DFT results

We ran RPBE//r2SCAN+rVV10 on the reaction benzaldehyde → C7H5O* + H* (by C-H scission) on bare (0001) face of ruthenium (cell footprint 1.01 nm²) (remark: not checked against measurements) and found that its reaction energy to the adsorbed products, relative to the separated reactants is -1.07 eV.